DFT results

wurtzite AlN [P63mc], interstitial Mg, charge +2, no free-carrier scattering, 1e20 defects/cm³ by PBEsol (partly with r²SCAN force constants) + T-matrix and Boltzmann transport (remark: the same calculation in r2SCAN missed its lab check on dopants that give free carriers; the defect's scattering is probably a little low) => average defect scattering rate of 2 THz phonons from the force-constant difference alone 0.26 ns⁻¹, average defect scattering rate of 3 THz phonons from the force-constant difference alone 1.5 ns⁻¹, average defect scattering rate of 4 THz phonons from the force-constant difference alone 5.7 ns⁻¹, average defect scattering rate of 6 THz phonons from the force-constant difference alone 120 ns⁻¹, average defect scattering rate of 8 THz phonons from the force-constant difference alone 140 ns⁻¹, average defect scattering rate of 12 THz phonons from the force-constant difference alone 190 ns⁻¹